Calculated properties

r²SCAN gives Pd8P2S in C2/m a mean Bader basin volume (Pd) of 15.3 Å³, a mean Bader basin volume (P) of 12.2 Å³ and a mean Bader basin volume (S) of 15.4 Å³. r2SCAN+U predicts that CuF2 in P42/mnm has a mean Bader basin volume (Cu) of 8.9 Å³ and a mean Bader basin volume (F) of 12.3 Å³. r²SCAN gives Li2BeH4 in P2_1/c a mean Bader basin volume (Li) of 3.6 Å³, a mean Bader basin volume (Be) of 2.1 Å³ and a mean Bader basin volume (H) of 12.4 Å³. r2SCAN+rVV10 predicts that C26H40FeN2O2 in P-1 has a mean Bader basin volume (N) of 11.1 Å³, a mean Bader basin volume (H) of 6.3 Å³, a mean Bader basin volume (Fe) of 10.3 Å³, a mean Bader basin volume (C) of 8.7 Å³ and a mean Bader basin volume (O) of 18.6 Å³.